First-principles data

Formula & Symmetry & System & Method & Remark & Result \\
\hline
AlN & - & silver replacing aluminum (Ag_Al), total spin moment of 1 μB in the -1 charge state and 0 μB in the -2 charge state & HSE06 + one-dimensional multiphonon theory & the carrier changes its orbital on the way; from an extrapolated curve; other routes probably dominate; such values missed their lab check badly, and real capture can be far faster & σp (direct multiphonon, 300 K, q = -2) 2.2e-20 cm²; σp (direct multiphonon, 150 K, q = -2) 6.2e-21 cm²; σp (direct multiphonon, 450 K, q = -2) 1.2e-19 cm²; direct multiphonon rate coefficient for hole capture at T = 300 K into the defect with initial charge q = -2 2e-13 cm³/s; activation energy of the hole capture cross section near 300 K for charge state -2 0.09 eV \\
tetragonal HfSiO₄ & I4₁/amd & titanium replacing hafnium (Ti_Hf), total spin moment of 1 μB in the -1 charge state and 2 μB in the -2 charge state & DD-r2SCAN + one-dimensional multiphonon theory with HSE06 coupling & the carrier changes its orbital on the way; from an extrapolated curve; the repulsion is overstated; such values missed their lab check badly, and real capture can be far faster & direct nonradiative multiphonon electron capture cross section at T = 300 K, initial charge state -1 1.1e-19 cm² \\
GaN & - & boron–lithium defect pair (B_Ga–Li_Ga), total spin moment of 1 μB in the -1 charge state and 0 μB in the -2 charge state & HSE06 + one-dimensional multiphonon theory & depends on where the coupling is taken; such values missed their lab check badly, and real capture can be far faster & direct nonradiative multiphonon electron capture cross section at T = 300 K, initial charge state -1 3.1e-23 cm²; direct nonradiative multiphonon electron capture cross section at T = 150 K, initial charge state -1 4e-24 cm²; direct nonradiative multiphonon electron capture cross section at T = 450 K, initial charge state -1 1.4e-22 cm²; Cn (300 K, direct multiphonon capture, defect charge q = -1 before capture) 8.1e-16 cm³/s; thermal activation energy of σn near 300 K, electron capture at q = -1 0.09 eV \\
monoclinic ZrO₂ & P2₁/c & carbon replacing oxygen (C_O), O site surrounded by 3 Zr atoms averaging 2.09 Å away, m_tot(q = +4) = 0 μB, m_tot(q = +3) = 1 μB & r2SCAN + one-dimensional multiphonon theory with HSE06 coupling & it has rearranged away from the named sites; from an extrapolated curve; other routes probably dominate; such values missed their lab check badly, and real capture can be far faster & direct nonradiative multiphonon electron capture cross section at T = 300 K, initial charge state +4 4.8e-17 cm² \\
wurtzite ZnO & P63mc & Au on Zn's site, net spin 1 μB at charge 0 and 0 μB at charge -1 & r2SCAN + one-dimensional multiphonon theory with HSE06 coupling & from an extrapolated curve; other routes probably dominate; near or past the s-wave limit, so it only shows fast capture; depends on where the coupling is taken; such values missed their lab check badly, and real capture can be far faster & σp (direct multiphonon, 300 K, q = -1) 1.1e-13 cm² \\
β-Ga2O3 & C2/m & Pd on Ga's site, on the Ga site with 6 O neighbours at a mean 2.00 Å, net spin 1 μB at charge 0 and 2 μB at charge -1 & HISS + one-dimensional multiphonon theory with HSE06 coupling & such values missed their lab check badly, and real capture can be far faster & direct nonradiative multiphonon electron capture cross section at T = 300 K, initial charge state 0 6.2e-16 cm² \\
cubic Y₂O₃ & Ia-3 & bismuth replacing yttrium (Bi_Y), Y sublattice position coordinated by 6 O atoms, mean separation 2.28 Å, total spin magnetization 1 μB (charge state -1), 0 μB (charge state -2), metastable state of the -2 defect & DD-r2SCAN + one-dimensional multiphonon theory with HSE06 coupling & one charge is never the lowest (negative U); such values missed their lab check badly, and real capture can be far faster & direct nonradiative multiphonon electron capture cross section at T = 300 K, initial charge state -1 5.9e-17 cm² \\
tetragonal SrTiO₃ & I4/mcm & nickel replacing titanium (Ni_Ti), total spin moment of 0 μB in the 0 charge state and 1 μB in the -1 charge state & HSE06 + one-dimensional multiphonon theory & one charge is never the lowest (negative U); the carrier changes its orbital on the way; depends on the cell's size; may include a distortion of the host itself; other routes probably dominate; such values missed their lab check badly, and real capture can be far faster & σp (direct multiphonon, 300 K, q = -1) 6.6e-16 cm²; σp (direct multiphonon, 150 K, q = -1) 1.1e-15 cm²; σp (direct multiphonon, 450 K, q = -1) 4.8e-16 cm²; direct multiphonon rate coefficient for hole capture at T = 300 K into the defect with initial charge q = -1 4.3e-09 cm³/s; activation energy of the hole capture cross section near 300 K for charge state -1 -0.02 eV \\
GaAs & - & beryllium–vacancy defect pair (Be_Ga–V_As), magnetic moment 1 μB in charge state +1 and 0 μB in charge state 0, metastable configuration in charge states +1 and 0 & HISS + one-dimensional multiphonon theory with HSE06 coupling & one charge is never the lowest (negative U); one vibration describes it poorly; such values missed their lab check badly, and real capture can be far faster & σp (direct multiphonon, 300 K, q = 0) 3.1e-16 cm² \\
monoclinic HfO₂ & - & tungsten–vacancy defect pair (W_Hf–V_O), O sublattice position coordinated by 4 Hf atoms, mean separation 2.20 Å, total spin magnetization 2 μB (charge state 0), 3 μB (charge state -1), metastable state of the -1 defect & DD-r2SCAN + one-dimensional multiphonon theory with HSE06 coupling & from an extrapolated curve; such values missed their lab check badly, and real capture can be far faster & direct nonradiative multiphonon electron capture cross section at T = 300 K, initial charge state 0 2.4e-14 cm² \\
bixbyite In₂O₃ & - & iridium replacing indium (Ir_In), In site surrounded by 6 O atoms averaging 2.18 Å away, m_tot(q = +2) = 2 μB, m_tot(q = +1) = 1 μB & HSE06 + one-dimensional multiphonon theory & the host also self-traps holes; from an extrapolated curve; the repulsion is overstated; depends on where the coupling is taken; such values missed their lab check badly, and real capture can be far faster & σp (direct multiphonon, 300 K, q = +1) 3e-21 cm²; σp (direct multiphonon, 150 K, q = +1) 4.4e-23 cm²; σp (direct multiphonon, 450 K, q = +1) 2.6e-20 cm²; direct multiphonon rate coefficient for hole capture at T = 300 K into the defect with initial charge q = +1 1.5e-14 cm³/s; activation energy of the hole capture cross section near 300 K for charge state +1 0.15 eV \\
alpha-Al₂O₃ & R-3c & yttrium–vacancy defect pair (Y_Al–V_O), total spin moment of 0 μB in the 0 charge state and 1 μB in the -1 charge state & DD-r2SCAN + one-dimensional multiphonon theory with HSE06 coupling & such values missed their lab check badly, and real capture can be far faster & direct nonradiative multiphonon electron capture cross section at T = 300 K, initial charge state 0 1.5e-17 cm² \\
rutile TiO₂ & - & iron replacing titanium (Fe_Ti), total spin moment of 3 μB in the +1 charge state and 4 μB in the 0 charge state & DD-r2SCAN + one-dimensional multiphonon theory with HSE06 coupling & one charge is never the lowest (negative U); the spin is unsure; depends on the cell's size; the host also self-traps holes; from an extrapolated curve; other routes probably dominate; such values missed their lab check badly, and real capture can be far faster & σp (direct multiphonon, 300 K, q = 0) 7.4e-18 cm² \\
Si & - & bismuth–silicon defect pair (Bi_Si–Siᵢ), spin magnetic moments of 1 and 0 μB in charge states +2 and +1, respectively, metastable in charge state +1 & HSE06 + one-dimensional multiphonon theory & one charge is never the lowest (negative U); it has rearranged away from the named sites; the pair isn't bound at some charges; from an extrapolated curve; such values missed their lab check badly, and real capture can be far faster & σp (direct multiphonon, 300 K, q = +1) 7e-17 cm²; σp (direct multiphonon, 150 K, q = +1) 1.9e-17 cm²; σp (direct multiphonon, 450 K, q = +1) 1.1e-16 cm²; direct multiphonon rate coefficient for hole capture at T = 300 K into the defect with initial charge q = +1 1.1e-09 cm³/s; activation energy of the hole capture cross section near 300 K for charge state +1 0.04 eV \\
monoclinic InGaZnO₄ & P2/m & silicon–vacancy defect pair (Si_Ga–V_In), with an ordered cation distribution, In sublattice site surrounded by 6 O at 2.19 Å on average, net spin moment 2 μB when the charge is +2 and 1 μB when it is +1 & HISS + one-dimensional multiphonon theory with HSE06 coupling & the same atoms are lower as another defect; other routes probably dominate; such values missed their lab check badly, and real capture can be far faster & direct nonradiative multiphonon electron capture cross section at T = 300 K, initial charge state +2 5.4e-20 cm² \\
β-Si₃N₄ & P6₃/m & boron–oxygen defect pair (B_Si–O_N), N sublattice position coordinated by 3 Si atoms, mean separation 1.74 Å, total spin magnetization 1 μB (charge state -1), 0 μB (charge state -2), metastable state of the -2 defect & HSE06 + one-dimensional multiphonon theory & one charge is never the lowest (negative U); the pair isn't bound at some charges; such values missed their lab check badly, and real capture can be far faster & direct nonradiative multiphonon electron capture cross section at T = 300 K, initial charge state -1 1.8e-19 cm²; direct nonradiative multiphonon electron capture cross section at T = 150 K, initial charge state -1 5e-21 cm²; direct nonradiative multiphonon electron capture cross section at T = 450 K, initial charge state -1 1.3e-18 cm²; Cn (300 K, direct multiphonon capture, defect charge q = -1 before capture) 2.4e-12 cm³/s; thermal activation energy of σn near 300 K, electron capture at q = -1 0.14 eV \\